First-principles data

r2SCAN meta-GGA predicts that InGa4PAs4 [R3m] has a lattice constant a of 4.035 Å, a lattice constant c of 49.64 Å, a density of 5.154 g/cm³ and a mean distance to the nearest neighbour of 2.443 Å.

HSE06 hybrid DFT predicts that intermetallic CoNi$_4$Cu$_3$ [Cmmm] (at the lattice parameters of CoNi$_4$Ag$_3$) has a theoretical band gap of 0.0 eV.

r2SCAN meta-GGA gives intermetallic Au$_2$InSn [R3m] a volume of 23 Å³/atom.

MS-PBEl predicts that Sc6RuTe2 [P-62m] (-2.25% uniaxial strain along [1-100]) (remark: doubtful: the cells may differ in a second way, such as a distortion that only some of them made, so their differences needn't come from the stated change) has a density of states within about 0.2 eV of the Fermi level of 0.898 states/eV per atom.

HSE06+D3 gives C$_{14}$H$_{20}$CuF$_{12}$N$_2$O$_2$ [P2/c] (under an applied pressure of 1.5 GPa) a theoretical band gap of 3.8 eV.

HSE06 hybrid DFT predicts that intermetallic CaAgGa$_3$ [I-4m2] has a density of states within about 0.2 eV of the Fermi level of 0.324 states/eV per atom.

PBEsol+D3 gives SiI$_3$ (hexaiododisilane) [R-3] a theoretical band gap of 2.5 eV.

r²SCAN-L gives Pt4ZnO8 [R-3m] (on the lattice of Ni4ZnO8) a density of states within about 0.4 eV of the Fermi level of 0.502 states/eV per atom.